DFT results

HSE06 hybrid DFT predicts that the Ag_Si defect in diamond cubic Si [Fd-3m] (charge -1, spin 1, about C3v symmetry, nucleus: Si with 3 Si at 2.32 Å and 1 Ag at 2.41 Å, 2.41 Å from the atom with the most spin) (remark: the ground state is unsure; rough, as it's sensitive to the k-mesh; the isotropic part lacks core polarization) has a ²⁹Si HFC Axx (principal value of smallest magnitude) of 14.4 MHz, a median-magnitude eigenvalue of A(²⁹Si) of 14.4 MHz and a ²⁹Si HF tensor principal value Aii (largest in magnitude) of 15.6 MHz.